First-principles data

Compound; Symmetry; Method; Result
ZnHfB2O6; R-3, rhombohedral; hybrid DFT (HSE06); calculated energy gap 6.57 eV
SiICl; P-1, triclinic; rev-vdW-DF2; "density ρ 3.36 g/cm³; formation energy with respect to competing phases 242 meV atom⁻¹"
Hf2YbCaO6; Pmn2_1, orthorhombic; r²SCANh; mean atomic volume 12.7 A^3/atom
PuCrS3; Pnma, orthorhombic; DFT (r2SCAN); "average voltage vs. Li down to 0.05 V 0.93 V; capacity for lithium uptake on discharge to 0.05 V 410 mAh/g; volume expansion on discharge to 0.05 V vs. Li metal 88 %"